{"compound": "TiRh₃", "space_group": "P6₃/mmc, hexagonal", "method": "r2SCAN", "ΔH_f [eV per atom]": -0.65}
{"compound": "La₆IrTe₂", "space_group": "P31m, trigonal", "system": "point defect v_Te×, 27-atom supercell, elemental reference states", "method": "PET-OMat-S (machine-learned potential)", "defect formation energy [eV]": 3.90}
{"compound": "Ni₃AuSn₆", "space_group": "R3̄m, rhombohedral", "method": "PBEsol", "lowest zone-center optical phonon frequency (negative if imaginary) [cm^-1]": 52.05}
{"compound": "MgVO₃", "space_group": "Cmcm, orthorhombic", "system": "point defect Na_Mg, substitution level 1/6", "method": "r2SCAN", "ΔE_sub [eV]": 2.17}